Calculated properties

SbAsCl2F6 (Pmmn) / r2SCAN / electronic contribution to the dielectric constant 2.45
PN2H (P1) / r2SCAN / electronic contribution to the dielectric constant 2.60 / lowest Γ-point optical vibrational wavenumber 116 cm^-1 / top of the phonon spectrum at Γ with the LO–TO correction applied 3531 cm^-1